According to DFT (LDA), the (11-20) surface of Li4SrAs2 (space group R-3m) (4.4 Å film) has a γ_surf of 0.76 J/m^2.